DFT results

formula & method & areal energy density of the interface [J m⁻²] \\
\hline
lanthanum tristannide/H-terminated diamond(110) & DFT (r2SCAN) & -0.23 \\
pentatitanium trisilicide/O-terminated diamond(100) & DFT (r2SCAN) & -4.75 \\
Ti3Pt5 on Ge(111) & DFT (r2SCAN) & 0.76 \\
platinum dibismuthide/InGaAs2(001) & DFT (r2SCAN) & 0.62 \\